Simulation summary

With PBE+D3(BJ), we obtain for a sheet of Bi4AsTe4Cl in C2/m (1 layer) a cleaving energy of 0.46 J/m2.
Calculations on the (010) surface of Pt4InSb in C2/m, no. 12 (4.0 Å thin film) with GGA-PBEsol yield a D(E) averaged from about 0.2 eV below to about 0.2 eV above EF of 0.530 states/eV per atom.
With SevenNet-0 (machine-learned potential), we obtain for Ti2N2S in Cmc21, no. 36 a formation energy from the elements of -1.29 eV atom⁻¹.
With HSE06@PBE, we obtain for Ga2AlP3 in Cc, no. 9 a computed VBM–CBM gap of 2.29 eV.
With optB88-vdW, we obtain for La4CrWO12 in Amm2, no. 38 (remark: doubtful) a directional harmonic mean hole mass ⟨1/mh*⟩⁻¹ of 2.265 m0.
Calculations on a neutral zinc vacancy defect (site 1 of 4) in ordered ZnS0.75Se0.25 in P3m1, no. 156 (32-site supercell, all Δμ = 0 relative to the elemental phases) with LDA yield an E_f of 3.76 eV.
With r²SCAN, we obtain for substitutional antimony on the silicon site in low kalsilite (KAlSiO4) (1/6 substitution) a total magnetization of the cell of 1.002 μ_B and a maximum atom-resolved spin moment of 0.179 μ_B.
Calculations on L10 PdHg with GGA-PBEsol yield a D(E) averaged from about 0.4 eV below to about 0.4 eV above EF of 0.300 states/eV per atom.